Computed values

## Sc2CuGa2 (space group C2/m), neutral Cu vacancy, 30-atom cell, from the pure elements
DFT (LDA) results
remark: doubtful: it includes the strain energy of another functional's geometry
defect formation energy: 1.61 eV